Simulation summary

[vdW-DF2] tetragonal Ca3Sc2O6 [I4/mmm]: hole eff. mass (directional harmonic avg.) = 1.341 m₀
[SOGGA] Al3PAsSb [Cm]: hole eff. mass (directional harmonic avg.) = 0.237 m₀
[r2SCAN] RbK2Cu3P2 [R-3m]: hole eff. mass (directional harmonic avg.) = 0.840 m₀, maximum zone-centre vibrational frequency of the computational cell = 368.6 cm-1
[TM] monoclinic Ca3MgPSbI2 [Pm]: hole eff. mass (directional harmonic avg.) = 0.525 m₀